Computed values

Calculations on a Br atom (bonded to 3 Rh of the surface) of reacted HBr (split into Br (on Rh) and H (on Rh)) on clean Rh(111) (adsorbate coverage of 1.01 per nm²) with r²SCAN+rVV10 (remark: other products may be lower) yield a shortest bond length Br-Rh (to the surface) of 2.53 Å, a longest bond length Br-Rh (to the surface) of 2.54 Å and a height above the adsorbate-free surface's top heavy atom of 2.0 Å.